Computed values

| crystal | symmetry | case | theory | electron affinity [eV] |
|---|---|---|---|---|
| Ga2SSi | I-42d | (110) facet, 7.8 Å thick film | PBEsol+D3(BJ) | 4.0 |
| CaSn2Te3 | P-3m1 | (11-20) facet, 11.1 Å thick film | r2SCAN | 3.7 |
| BeCl3Tl | C2/m | (110) facet, 20.4 Å thick film | vdW-DF2 | 3.2 |
| YAsSe | Pnma | (010) surface, 7.7 Å film | r2SCAN | 4.8 |